DFT results

Q: What does r2SCAN+rVV10 give for a freestanding (001)-oriented HfO$_{2}$ thin film 6 cation layers thick, cut from the ferroelectric orthorhombic Pca2_1 phase (in-plane lattice biaxially strained by +1.5%, c is the polar axis, negative face decorated with H⁺ and positive face with OH⁻, each at 1 per 27 Å²) (remark: not checked against measurements; sensitive to the arrangement of H; the k-mesh can miss a band edge)?
A: The χ (bulk CBM, P⁺ surface) is 1.96 eV and the electron affinity (EA) based on the bulk conduction band edge, on the face with negative polarisation charge is 1.66 eV.

Task: estimate the HSE06 on r2SCAN+rVV10 geometries result for a freestanding (001)-oriented ZrO$_{2}$ thin film 8 cation layers thick, cut from the ferroelectric orthorhombic Pca2_1 phase (c as polar axis, positive polar surface functionalized with OH⁻ and negative one with H⁺, areal density 1 per 27 Å² each) (remark: not checked against measurements; sensitive to the arrangement of H; the k-mesh can miss a band edge).
Answer: χ (bulk CBM, P⁺ surface) 2.08 eV and electron affinity (EA) based on the bulk conduction band edge, on the face with negative polarisation charge 1.85 eV